The Mg<sub>Hf</sub> defect in hafnium(III) nitride (HfN) [Fm-3m] (element-rich limits at μ<sub>i</sub> = μ<sub>i</sub>(pure element) or where a vacancy formation energy reaches zero, other compounds neglected) was studied in RPBE on r2SCAN geometries (remark: not checked against measurements), where its Mg impurity formation energy in the Hf-rich limit, referenced to bulk Mg equals 0.27 eV and its Mg impurity formation energy in the N-rich limit, referenced to bulk Mg equals -0.50 eV. Within PBEsol on r2SCAN geometries, the Co<sub>Al</sub> defect in platinum dialuminide (PtAl<sub>2</sub>) [Fm-3m] (element-rich limits at μ<sub>i</sub> = μ<sub>i</sub>(pure element) or where a vacancy formation energy reaches zero, other compounds neglected) (remark: not checked against measurements) is found to have a Co impurity formation energy in the Pt-rich limit, referenced to bulk Co of 0.55 eV and a Co impurity formation energy in the Al-rich limit, referenced to bulk Co of 1.85 eV.